Computed values

In-Ga-Zn oxide (amorphous, 2:3:1 metal atomic ratio), O atom (neighbours Ga at 1.83 Å (which has 4 O), Ga at 1.94 Å (5 O), Zn at 2.25 Å (5 O), In at 2.38 Å (6 O); 2.39 Å from the defect) at an O vacancy (charge +2; the missing O was bonded to 2 Ga and 1 Zn; nearest metals Zn at 1.6 Å, Ga at 2.4 Å, Ga at 2.7 Å, Zn at 3.5 Å and Ga at 3.5 Å) by r²SCAN with a full core hole (remark: such values missed their lab check; a learned potential made the glass) -> change in oxygen K-edge X-ray absorption onset energy from that of the same atom without the defect 0.17 eV, change in oxygen K-edge X-ray absorption centroid energy from that of the same atom without the defect -0.32 eV
amorphous In-Ga-Zn oxide (In:Ga:Zn = 1:3:6), O atom (neighbours Ga at 1.93 Å (which has 4 O), Zn at 1.97 Å (4 O), Zn at 1.99 Å (3 O), In at 2.16 Å (5 O); 2.54 Å from the defect) at an O vacancy (charge +2; the missing O was bonded to 1 Ga and 3 Zn; nearest metals Zn at 2.0 Å, Zn at 2.5 Å, Zn at 2.8 Å, Zn at 2.8 Å and Ga at 3.0 Å) by r²SCAN with half a core hole (remark: such values missed their lab check; a learned potential made the glass; includes a lasting rearrangement of the glass) -> change in oxygen K-edge X-ray absorption onset energy from that of the same atom without the defect 0.00 eV, change in oxygen K-edge X-ray absorption centroid energy from that of the same atom without the defect -0.19 eV
amorphous InGaZnO4 of low density (5.24 g/cm³), O atom (of a hydroxyl; neighbours Zn at 2.11 Å (which has 4 O), In at 2.28 Å (6 O), In at 2.37 Å (6 O); H at 0.975 Å; 0.97 Å from the defect) at interstitial H (charge +1; as a hydroxyl; nearest metals Zn at 2.5 Å, Zn at 2.5 Å, In at 2.8 Å, In at 2.8 Å and Ga at 2.9 Å) by r²SCAN with half a core hole (remark: such values missed their lab check; a learned potential made the glass; includes a lasting rearrangement of the glass) -> change in oxygen K-edge X-ray absorption onset energy from that of the same atom without the defect 2.03 eV, change in oxygen K-edge X-ray absorption centroid energy from that of the same atom without the defect 1.40 eV
non-crystalline In-Zn oxide of metal composition In:Zn = 1:2, O atom (neighbours Zn at 1.94 Å (which has 4 O), Zn at 1.97 Å (3 O), Zn at 2.07 Å (4 O), Zn at 2.17 Å (5 O); 2.73 Å from the defect) at an O vacancy (charge +2; the missing O was bonded to 1 In and 3 Zn; nearest metals Zn at 2.0 Å, Zn at 2.2 Å, In at 2.4 Å, Zn at 2.7 Å and Zn at 3.3 Å) by r²SCAN with half a core hole (remark: such values missed their lab check; a learned potential made the glass; includes a lasting rearrangement of the glass) -> change in oxygen K-edge X-ray absorption onset energy from that of the same atom without the defect -0.23 eV, change in oxygen K-edge X-ray absorption centroid energy from that of the same atom without the defect 0.14 eV
amorphous In-Ga-Zn oxide (In:Ga:Zn = 3:2:1), O atom (neighbours Ga at 1.83 Å (which has 3 O), Ga at 1.88 Å (4 O), Zn at 2.01 Å (4 O); 1.74 Å from the defect) at an O vacancy (charge 0; the missing O was bonded to 1 In, 1 Ga and 1 Zn; nearest metals Zn at 2.1 Å, In at 2.3 Å, Ga at 2.5 Å, Ga at 2.6 Å and Zn at 3.2 Å) by r²SCAN with a full core hole (remark: such values missed their lab check; a learned potential made the glass) -> change in oxygen K-edge X-ray absorption onset energy from that of the same atom without the defect -0.43 eV, change in oxygen K-edge X-ray absorption centroid energy from that of the same atom without the defect 0.92 eV
non-crystalline In-Zn oxide of metal composition In:Zn = 1:5, O atom (neighbours Zn at 1.84 Å (which has 3 O), Zn at 1.96 Å (4 O), Zn at 1.99 Å (3 O), Zn at 2.03 Å (4 O); 1.88 Å from the defect) at an O vacancy (charge 0; the missing O was bonded to 1 In and 4 Zn; nearest metals Zn at 1.7 Å, Zn at 1.7 Å, In at 2.3 Å, Zn at 2.3 Å and Zn at 2.4 Å) by LAK with a full core hole on r²SCAN geometries (remark: such values missed their lab check; a learned potential made the glass; it may ionize in a larger cell) -> change in oxygen K-edge X-ray absorption onset energy from that of the same atom without the defect -0.32 eV, change in oxygen K-edge X-ray absorption centroid energy from that of the same atom without the defect 0.27 eV
amorphous Ga-Zn oxide (Ga:Zn = 1:5), O atom (neighbours Zn at 1.98 Å (which has 4 O), Zn at 2.02 Å (4 O), Zn at 2.10 Å (3 O), Zn at 2.16 Å (4 O), Zn at 2.30 Å (4 O); 2.86 Å from the defect) at an O vacancy (charge 0; the missing O was bonded to 4 Zn; nearest metals Zn at 1.5 Å, Zn at 1.5 Å, Zn at 1.9 Å, Zn at 2.4 Å and Zn at 3.4 Å) by LAK with a full core hole on r²SCAN geometries (remark: such values missed their lab check; a learned potential made the glass) -> change in oxygen K-edge X-ray absorption onset energy from that of the same atom without the defect -0.64 eV, change in oxygen K-edge X-ray absorption centroid energy from that of the same atom without the defect -0.03 eV
In-Ga-Zn oxide (amorphous, 2:1:1 metal atomic ratio), O atom (neighbours Zn at 1.89 Å (which has 3 O), Zn at 1.99 Å (4 O), In at 2.16 Å (4 O), In at 2.28 Å (6 O); 2.69 Å from the defect) at an O vacancy (charge 0; the missing O was bonded to 2 In and 2 Zn; nearest metals Zn at 1.6 Å, In at 1.9 Å, In at 2.2 Å, Zn at 2.4 Å and In at 3.5 Å) by r²SCAN with a full core hole (remark: such values missed their lab check; a learned potential made the glass) -> change in oxygen K-edge X-ray absorption onset energy from that of the same atom without the defect -0.70 eV, change in oxygen K-edge X-ray absorption centroid energy from that of the same atom without the defect -0.11 eV
non-crystalline Ga-Zn oxide of metal composition Ga:Zn = 2:1, hydroxyl's O at interstitial H (charge +1) by r²SCAN with half a core hole (remark: such values missed their lab check; a learned potential made the glass; some sites include a lasting rearrangement of the glass) -> ΔE_onset(O K-edge), defect minus pristine at the same atom, mean of 12 sites bonded to 2 Ga 1.69 eV, average defect-induced shift in the oxygen K-edge absorption onset over the 10 sites with 1 Ga and 1 Zn bonded neighbours, each referenced to the same atom without the defect 1.69 eV, average defect-induced shift in the oxygen K-edge absorption onset over the 8 sites with 1 Ga and 2 Zn bonded neighbours, each referenced to the same atom without the defect 2.24 eV, shift of the intensity-weighted mean energy of the oxygen K-edge absorption from the same atom's defect-free value, averaged across 32 sites 1.26 eV, O K-edge XAS center-of-mass shift relative to the same atom with no defect (bottom of the range over 32 sites) 0.70 eV, O K-edge XANES centroid shift vs. the same atom without the defect (max of 32 sites) 1.80 eV
amorphous In-Ga-Zn oxide (In:Ga:Zn = 2:1:3), O atom (neighbours Ga at 1.88 Å (which has 5 O), Zn at 2.02 Å (5 O), In at 2.21 Å (6 O), In at 2.38 Å (4 O); 3.44 Å from the defect) at an O vacancy (charge 0; the missing O was bonded to 1 In, 1 Ga and 2 Zn; nearest metals Zn at 1.7 Å, In at 1.7 Å, Ga at 2.0 Å, Zn at 2.4 Å and Zn at 3.5 Å) by LAK with a full core hole on r²SCAN geometries (remark: such values missed their lab check; a learned potential made the glass; it may ionize in a larger cell; includes a lasting rearrangement of the glass) -> change in oxygen K-edge X-ray absorption onset energy from that of the same atom without the defect -0.48 eV, change in oxygen K-edge X-ray absorption centroid energy from that of the same atom without the defect -0.05 eV
Ga2O3 in the amorphous phase, O atom (neighbours Ga at 1.91 Å (which has 5 O), Ga at 1.92 Å (4 O), Ga at 1.96 Å (4 O); 2.16 Å from the defect) at an O vacancy (charge +2; the missing O was bonded to 3 Ga; nearest metals Ga at 1.9 Å, Ga at 2.4 Å, Ga at 2.7 Å, Ga at 3.0 Å and Ga at 3.2 Å) by LAK with a full core hole on r²SCAN geometries (remark: such values missed their lab check; a learned potential made the glass) -> change in oxygen K-edge X-ray absorption onset energy from that of the same atom without the defect 0.27 eV, change in oxygen K-edge X-ray absorption centroid energy from that of the same atom without the defect 0.01 eV
non-crystalline In-Ga oxide of metal composition In:Ga = 1:5, O atom (neighbours Ga at 1.87 Å (which has 5 O), Ga at 1.88 Å (4 O), Ga at 1.96 Å (4 O); 2.87 Å from the defect) at an O vacancy (charge +2; the missing O was bonded to 2 In and 2 Ga; nearest metals Ga at 2.0 Å, In at 2.4 Å, In at 3.0 Å, Ga at 3.1 Å and In at 3.3 Å) by r²SCAN with a full core hole (remark: such values missed their lab check; a learned potential made the glass; includes a lasting rearrangement of the glass) -> change in oxygen K-edge X-ray absorption onset energy from that of the same atom without the defect 0.58 eV, change in oxygen K-edge X-ray absorption centroid energy from that of the same atom without the defect 0.12 eV
non-crystalline In-Ga oxide of metal composition In:Ga = 1:2, O atom (neighbours In at 1.99 Å (which has 4 O), In at 2.02 Å (5 O), Ga at 2.05 Å (5 O); 2.85 Å from the defect) at an O vacancy (charge +2; the missing O was bonded to 1 In and 2 Ga; nearest metals Ga at 2.4 Å, In at 2.5 Å, Ga at 2.5 Å, In at 3.1 Å and Ga at 3.6 Å) by r²SCAN with half a core hole (remark: such values missed their lab check; a learned potential made the glass; includes a lasting rearrangement of the glass) -> change in oxygen K-edge X-ray absorption onset energy from that of the same atom without the defect -1.46 eV, change in oxygen K-edge X-ray absorption centroid energy from that of the same atom without the defect 0.60 eV
non-crystalline In-Zn oxide of metal composition In:Zn = 2:1, O atom (neighbours Zn at 1.96 Å (which has 4 O), In at 2.16 Å (5 O), In at 2.31 Å (5 O), In at 2.38 Å (6 O); 2.37 Å from the defect) at an O vacancy (charge +2; the missing O was bonded to 4 In; nearest metals In at 2.0 Å, In at 2.1 Å, In at 2.3 Å, In at 2.6 Å and In at 3.4 Å) by LAK with a full core hole on r²SCAN geometries (remark: such values missed their lab check; a learned potential made the glass) -> change in oxygen K-edge X-ray absorption onset energy from that of the same atom without the defect -0.33 eV, change in oxygen K-edge X-ray absorption centroid energy from that of the same atom without the defect 0.08 eV
In-Ga-Zn oxide (amorphous, 4:2:3 metal atomic ratio), O atom (neighbours Ga at 1.93 Å (which has 3 O), Zn at 2.06 Å (5 O), In at 2.11 Å (6 O), In at 2.30 Å (6 O); 3.07 Å from the defect) at an O vacancy (charge 0; the missing O was bonded to 1 In, 1 Ga and 1 Zn; nearest metals Ga at 1.7 Å, Zn at 1.9 Å, In at 2.4 Å, Zn at 3.0 Å and Zn at 3.5 Å) by r²SCAN with half a core hole (remark: such values missed their lab check; a learned potential made the glass) -> change in oxygen K-edge X-ray absorption onset energy from that of the same atom without the defect -0.36 eV, change in oxygen K-edge X-ray absorption centroid energy from that of the same atom without the defect -0.07 eV
In-Ga-Zn oxide (amorphous, 5:1:6 metal atomic ratio), O atom (neighbours Zn at 1.94 Å (which has 3 O), Zn at 1.97 Å (4 O), Zn at 1.99 Å (3 O), Zn at 2.03 Å (4 O); 2.61 Å from the defect) at an O vacancy (charge 0; the missing O was bonded to 2 In and 2 Zn; nearest metals In at 1.7 Å, Zn at 1.7 Å, In at 2.4 Å, Zn at 2.7 Å and Zn at 3.1 Å) by LAK with a full core hole on r²SCAN geometries (remark: such values missed their lab check; a learned potential made the glass) -> change in oxygen K-edge X-ray absorption onset energy from that of the same atom without the defect -0.21 eV, change in oxygen K-edge X-ray absorption centroid energy from that of the same atom without the defect -0.11 eV
non-crystalline In-Ga oxide of metal composition In:Ga = 3:1, O atom (of a hydroxyl; neighbours In at 2.13 Å (which has 6 O), Ga at 2.20 Å (5 O), In at 2.25 Å (6 O); H at 0.974 Å; 0.97 Å from the defect) at interstitial H (charge +1; as a hydroxyl; nearest metals Ga at 2.2 Å, In at 2.6 Å, In at 2.6 Å, In at 2.7 Å and In at 2.7 Å) by r²SCAN with half a core hole (remark: such values missed their lab check; a learned potential made the glass) -> change in oxygen K-edge X-ray absorption onset energy from that of the same atom without the defect 2.21 eV, change in oxygen K-edge X-ray absorption centroid energy from that of the same atom without the defect 1.61 eV
In-Ga-Zn oxide (amorphous, 1:4:1 metal atomic ratio), O atom (neighbours Ga at 1.89 Å (which has 4 O), Ga at 1.98 Å (4 O), Ga at 1.98 Å (4 O), In at 2.57 Å (5 O); 2.51 Å from the defect) at an O vacancy (charge +2; the missing O was bonded to 2 In and 1 Ga; nearest metals Ga at 2.2 Å, In at 2.5 Å, In at 2.6 Å, Ga at 3.1 Å and In at 3.4 Å) by LAK with a full core hole on r²SCAN geometries (remark: such values missed their lab check; a learned potential made the glass) -> change in oxygen K-edge X-ray absorption onset energy from that of the same atom without the defect -0.41 eV, change in oxygen K-edge X-ray absorption centroid energy from that of the same atom without the defect -0.32 eV
non-crystalline In-Zn oxide of metal composition In:Zn = 5:1, O atom (neighbours In at 1.99 Å (which has 4 O), In at 2.15 Å (5 O), In at 2.21 Å (5 O); 1.94 Å from the defect) at an O vacancy (charge +2; the missing O was bonded to 3 In; nearest metals In at 1.9 Å, In at 2.0 Å, In at 2.2 Å, In at 3.7 Å and In at 3.9 Å) by r²SCAN with half a core hole (remark: such values missed their lab check; a learned potential made the glass) -> change in oxygen K-edge X-ray absorption onset energy from that of the same atom without the defect -1.14 eV, change in oxygen K-edge X-ray absorption centroid energy from that of the same atom without the defect -0.57 eV